Simulation summary

Q: What does r²SCAN with spin–orbit coupling give for p-type conduction in Ca₂AlF₇ (Pnma) (remark: The holes are so heavy that they may hop rather than move in bands, which the calculation assumes)?
A: The highest power factor normalised by the relaxation time at 300 K is 6.2 ×10¹⁰ W/(m K² s), the highest power factor normalised by the relaxation time at 600 K is 5.9 ×10¹⁰ W/(m K² s) and the highest power factor normalised by the relaxation time at 900 K is 6.1 ×10¹⁰ W/(m K² s).

Q: What does r²SCAN give for PrBi2O4Cl (P4/mmm)?
A: The Fröhlich α (electrons) is 1.63, the electron polaron binding energy is 74 meV, the polaron effective mass m*p (electron) is 0.41 m₀, the hole Fröhlich parameter αh is 3.37, the binding energy of the hole polaron is 157 meV and the polaronic hole mass is 2.8 m₀.

Q: What does r²SCAN give for BeS (P6₃mc) (absolute temperature 600 K)?
A: The median mean free path of heat-carrying phonons is 51 nm, the median heat-carrier speed is 4.6 km s⁻¹ and the median relaxation time τ of the heat carriers is 11 ps.

Q: What does r²SCAN give for CdSiN₂ (I4̄2d) (remark: without LO-TO splitting)?
A: The highest phonon wavenumber at q = 0 (without LO–TO splitting) is 921 cm^-1.

Task: estimate the r²SCAN+U result for CrNbO4 (I41md) (at 300 K).
Answer: cubic force at classical thermal amplitudes (% of harmonic) 14, percentage of the inverse lifetime of heat-carrying phonons due to four-phonon collisions 10 and tunnelling contribution as a percentage of thermal conductivity 6

Task: estimate the r²SCAN result for MgBeSe₂ (Cm) (remark: signs depend on the cell's orientation).
Answer: r53 Pockels coefficient -0.09 pm/V, r21 Pockels coefficient -0.06 pm/V, r51 Pockels coefficient -0.06 pm/V and r31 Pockels coefficient 0.06 pm/V

Q: What does r²SCAN give for Hg₆Si₂O₇ (C2/m)?
A: The Fröhlich α (electrons) is 1.60, the electron polaron binding energy is 58 meV, the polaron effective mass m*p (electron) is 0.71 m₀, the hole Fröhlich parameter αh is 2.15, the binding energy of the hole polaron is 83 meV and the polaronic hole mass is 1.6 m₀.

Q: What does r²SCAN give for Li₂PdGa (F4̄3m)?
A: The highest lattice vibrational frequency is 432 cm^-1, the phonon band centre is 233 cm^-1, the TD derived from the average phonon frequency is 448 K, the largest phonon band gap is 112 cm^-1, the zero-point energy is 43.4 meV atom⁻¹ and the constant-volume specific heat capacity at 298 K is 0.462 J/(g K).

Q: What does r²SCAN with spin–orbit coupling give for HfS₃ (P2₁/m)?
A: The S (undoped, highest-σ direction, 900 K) is -272 μV/K, the thermopower S at 900 K (undoped, direction of second-highest electrical conductivity) is -614 μV/K and the Seebeck coefficient α without doping (third most conductive axis, T = 900 K) is 752 μV/K.

Task: estimate the r²SCAN result for SrAg4F12 (Im-3m).
Answer: nearest-neighbour Ag–F distance 2.10 Å and nearest-neighbour Sr–F distance 2.72 Å

Q: What does r²SCAN give for AuInS2 (P63/mmc) (at 300 K)?
A: The phonon thermal conductivity (κph) is 8.2 W m⁻¹ K⁻¹, the isotope-pure lattice thermal conductivity (LTC) is 8.2 W m⁻¹ K⁻¹, the lattice thermal conductivity of a polycrystal with 100 nm grains is 4.6 W m⁻¹ K⁻¹, the phononic thermal diffusivity is 5.1 mm²/s, the isochoric heat capacity Cv is 1.59 MJ/(m³ K) and the heat-capacity-weighted anharmonic linewidth (% of frequency) is 1.7.

Task: estimate the r²SCAN result for AgAsO₂ (C2).
Answer: largest ωLO among the polar modes 810 cm^-1

Task: estimate the HSE06 with spin–orbit coupling result for n-type carriers in KCu₃Te₂ (C2/m).
Answer: highest power factor normalised by the relaxation time at 300 K 12 ×10¹⁰ W/(m K² s), highest power factor normalised by the relaxation time at 600 K 29 ×10¹⁰ W/(m K² s) and highest power factor normalised by the relaxation time at 900 K 44 ×10¹⁰ W/(m K² s)

Experimentally, LiNbO3 (trigonal, R3c) has a thermal conductivity of 4.2 W/(m K) (298 K).
Q: What does r²SCAN give for ilmenite-type LiNbO₃ (R3̄) (absolute temperature 300 K)?
A: The phonon thermal conductivity (κph) is 2.9 W m⁻¹ K⁻¹, the isotope-pure lattice thermal conductivity (LTC) is 2.9 W m⁻¹ K⁻¹, the lattice thermal conductivity of a polycrystal with 100 nm grains is 2.6 W m⁻¹ K⁻¹, the phononic thermal diffusivity is 1.0 mm²/s, the isochoric heat capacity Cv is 2.82 MJ/(m³ K) and the heat-capacity-weighted anharmonic linewidth (% of frequency) is 7.5.

In the lab, Sc2O3 (bixbyite, Ia-3) shows a static permittivity of 14.
Q: What does r²SCAN give for Gd2S3-type Sc₂O₃?
A: The total (electronic + ionic) dielectric constant is 30.4.

Q: What does HSE06 with spin–orbit coupling give for n-type carriers in ordered Mg₀.₅Zn₀.₅Se (Pmc2₁)?
A: The Seebeck coefficient α for a doping density of 1e+18/cm³ at 300 K is -272 μV/K, the Seebeck coefficient α for a doping density of 1e+19/cm³ at 300 K is -106 μV/K and the Seebeck coefficient α for a doping density of 1e+20/cm³ at 300 K is -27 μV/K.